{"formula": "Au₃In₂Bi₂", "sg": "C2/m", "xc": "HSE06 hybrid DFT", "remark": "doubtful: it includes the strain energy of another functional's geometry", "ΔEf [eV per atom]": -0.04}
{"formula": "Sr3GeO", "sg": "Imma", "case": "Bi substituting for Ge, 1 in 8", "xc": "r2SCAN meta-GGA", "substitution energy E_sub [eV]": -0.50}
{"formula": "Sr₃Al₂Ge₄", "sg": "C2/m", "case": "(110) surface plane, 15.8 Å film", "xc": "DFT (PBEsol)", "computed energy gap [eV]": 0.00}
{"formula": "Cs₂TeCl₄Br₂", "sg": "I4/mmm", "case": "(100) surface plane, 15.1 Å film", "xc": "HSE06 hybrid DFT", "IP [eV]": 6.75}
{"formula": "SnSiGe₂", "sg": "P4̄m2", "case": "substitutional Pb impurity at the Si site (PbSi) (site 2 of 2), 1 in 6", "xc": "DFT (PBEsol)", "substitution energy E_sub [eV]": 0.53}
{"formula": "Ti4C3N", "sg": "Pm-3m", "case": "neutral Ti vacancy (next to 6 C), 32-atom cell", "xc": "r2SCAN meta-GGA", "average outward relaxation of the first-neighbor shell around the defect [Å]": 0.049, "displacement d_max of the most displaced host atom [Å]": 0.049}
{"formula": "NiCu3", "sg": "P4/mmm", "case": "(110) surface, 3.5 Å film", "xc": "HSE06 hybrid DFT", "remark": "doubtful", "D(E) averaged from about 0.2 eV below to about 0.2 eV above EF [states/eV per atom]": 0.193}
{"formula": "Sn₃Te", "sg": "P4/mmm", "case": "(110) surface plane, 9.2 Å film", "xc": "DFT (PBEsol)", "surface energy per unit area [J m⁻²]": 0.38}
{"formula": "RbAg3Te2", "sg": "C2/m", "case": "(110) surface, 8.7 Å film", "xc": "PET-OMat-S (machine-learned potential)", "surface energy per unit area [J m⁻²]": 0.19}
{"formula": "YIn₂GaAl₃N₇", "sg": "Cm", "xc": "optPBE-vdW", "remark": "doubtful", "hole effective mass (harmonic mean over directions) [m₀]": 0.724}
{"formula": "YScAg₄", "sg": "P4/mmm", "case": "substitutional Hf impurity at the Y site (HfY), 1 in 4", "xc": "vdW-DF-C09", "D(E) averaged from about 0.4 eV below to about 0.4 eV above EF [states/eV per atom]": 0.423}
{"formula": "Co₂Pt", "sg": "I4/mmm", "case": "(110) surface plane, 5.6 Å film", "xc": "r2SCAN meta-GGA", "surface energy per unit area [J m⁻²]": 2.22}
{"formula": "YWN₃", "sg": "Ama2", "xc": "HSE12", "computed energy gap [eV]": 2.85}
{"formula": "Sr₂GeTe₄", "sg": "Ama2", "case": "neutral Te monovacancy (VTe) (site 2 of 3), 28-atom cell", "xc": "HSE06 hybrid DFT", "computed largest energy gap near the Fermi level [eV]": 1.069, "computed E_gap (HOMO-LUMO) [eV]": 1.069}
{"formula": "SrPd2ZnAl", "sg": "I-4m2", "xc": "OFR2", "D(E) averaged from about 0.2 eV below to about 0.2 eV above EF [states/eV per atom]": 0.433}
{"formula": "Ca₃SiN₃", "sg": "R3̄", "xc": "DFT (PBEsol)", "computed energy gap [eV]": 0.51}